Calculated properties

amorphous indium zinc oxide with an atomic In:Zn ratio of 1:5, Zn atom (bonded to 5 O; 2.77 Å from the defect) at interstitial H (charge +1; as a hydroxyl; nearest metals In at 2.5 Å, Zn at 2.5 Å, Zn at 2.6 Å, Zn at 2.8 Å and Zn at 2.8 Å) | LAK on r2SCAN geometries (remark: such values missed their lab check; a learned potential made the glass; includes a lasting rearrangement of the glass) | ⁶⁷Zn NMR quadrupolar coupling parameter C_Q 8.6 MHz